First-principles data

[r2SCAN molecular dynamics] trisilicon tetranitride (Si3N4), primary N recoil, β-Si3N4 lattice, recoil atom on a C_3 axis with 3 Si nearest neighbors, 182-atom box at 0 K, launched along [-0.17 -0.01 0.19 -1], 70° off head-on with a bonded neighbor, launch line missing the N atom 3.8 Å ahead by 1.2 Å (remark: not checked against measurements; from the kinematics of one head-on collision with a free atom): threshold Xe ion energy for any lasting displacement damage = 43.1 eV, E_min of electrons to transfer E_d (any surviving defect) = 88.1 keV
[r2SCAN molecular dynamics] Si2N2O, recoiling O atom, sinoite structure, axes c < b < a, bonded to 2 Si, 200-atom cell at 0 K, kicked along [0.31 -1 -0.4], 80° from pointing at a bonded neighbour, on a line that passes 0.8 Å from the N atom 4.1 Å ahead (remark: this method missed its lab check in oxides; from the kinematics of one head-on collision with a free atom): threshold Xe ion energy for any lasting displacement damage = 32.3 eV, E_min of electrons to transfer E_d (any surviving defect) = 84.2 keV